KTaO3 in Pm-3m, Cr substituting for Ta, 12.5% Cr; GGA-PBEsol; total magnetization of the cell: 0.998 Bohr magnetons; largest atomic spin magnetic moment: 0.912 Bohr magnetons